formula & case & method & Si–O nearest-neighbour bond length for charge +6 [Å] & off-center distance of the Si dopant, charge state +6 [Å] & off-center distance of the Si dopant, charge state +4 [Å] & off-center distance of the Si dopant, charge state +2 [Å] \\
\hline
zincite (ZnO) & point defect Si$_{\mathrm{O}}$ & r2SCAN meta-GGA & 1.63 & 2.68 & 2.76 & 2.97 \\